Calculated properties

formula & symmetry & system & functional & remark & conduction band minimum below the vacuum level [eV] \\
\hline
Cr2Si2TeS5 & - & sheet & GGA-PBE & not the ground state; doubtful & 4.43 \\
PbSbS$_2$Br(100) surface & C2/m, no. 12 & 13.7 Å film & WC & - & 4.17 \\